DFT results

Li$_{3}$AgCr$_{2}$O$_{8}$ (C2)
functional: HSE06 hybrid DFT
calculated E$_{g}$ (direct): 2.86 eV

NaBeP (P6$_{3}$/mmc)
functional: HSE06 hybrid DFT
formation energy per atom: -0.54 eV/atom

Nb4CuSi (P4/mcc)
functional: r2SCAN meta-GGA
Fermi-surface variation of the superconducting energy gap Δ calculated with r2SCAN: 44 %
ξ$_{0}$ (clean limit): 56 nm
clean-limit London penetration depth (r2SCAN): 79 nm
r2SCAN-calculated λ × mean-squared phonon energy: 246 meV²
ω$_{log}$ (r2SCAN): 16.6 meV

ZrNiAl5 (P4/mmm)
functional: r2SCAN meta-GGA
calculated band gap E$_{g}$: 0.00 eV

LaInO$_{2}$ (R$\bar{3}$m)
functional: an independent-particle absorption spectrum (r2SCAN, shifted to G0W0's gap)
remark: on G0W0's gap
theoretical maximum solar cell efficiency for a film 500 nm thick: 15.3 %
α at λ = 315 nm: 24.86 per μm
optical birefringence at 315 nm: 1.401
optical constant n at 315 nm: 2.60

Ga$_{4}$Ge$_{3}$O$_{12}$ (C2/m)
functional: HSE06 hybrid DFT
calculated E$_{g}$ (direct): 3.94 eV

Cs$_{2}$ReCl$_{6}$ (Fm$\bar{3}$m)
functional: DFT-LDA
absorption length at 30.4 nm (TDDFT): 154.1 nm
absorption length at 58.4 nm (TDDFT): 9.5 nm
reflectivity at 30.4 nm (TDDFT): 0.36 %
reflectivity at 58.4 nm (TDDFT): 13.2 %
1/e absorption depth at 30.4 nm normalised to that at 58.4 nm: 16.2

TiSnO$_{4}$ (P2/c), gap: HSE06, wavelength: 589, thickness: 500
functional: r2SCAN with independent particles and HSE06's gap, at 589 nm
real part of the refractive index at 589 nm (provided the direct gap exceeds the photon energy): 2.23
Δn at 589 nm (for hν < direct E$_{g}$): 0.064

Y3Au2 (P4/mbm)
functional: DFT-LDA
crystallographic density D$_{x}$: 9.30 g/cm^3
electronic DOS g(E$_{F}$): 1.10 per eV per atom

CsCdIn6 (R-3m)
functional: r2SCAN meta-GGA
average volume per atom: 33.1 Å3/atom

Ni$_{4}$PtGaAs (P4/mmm)
functional: PBEsol with the coupling to phonons
electronic specific heat coefficient γ: 2.55 mJ/(mol K²)

Th$_{3}$Bi$_{2}$Te (P4/mmm)
functional: r2SCAN+rVV10
site magnetic moment (max.): 0.38 Bohr magnetons
net magnetization: 0.04 T
abs(P(E$_{F}$)): 16 %
energy of the lowest non-ferromagnetic order relative to the ferromagnetic state: 37 meV per magnetic atom

La$_{2}$ReO$_{2}$N$_{2}$ (I4/mmm)
functional: a learned potential, which relaxed it where DFT didn't
volume after relaxation with a machine-learning potential only: 15.15 Å3/atom
E$_{form}$ (relaxed and evaluated with an ML potential): -2.035 eV/atom
energy above hull (E$_{hull}$) from relaxation with only a machine learning interatomic potential: 109 meV per atom

NaBrF$_{4}$ (I4/mcm)
functional: r2SCAN meta-GGA
static dielectric constant κ: 7.7

KHoTi$_{2}$O$_{6}$ (Cmmm)
functional: HSE06 hybrid DFT
remark: 4f levels left out
calculated band gap E$_{g}$: 3.68 eV

NaSbTe$_{2}$ (Fd$\bar{3}$m)
functional: r2SCAN meta-GGA
static dielectric constant κ: 131.7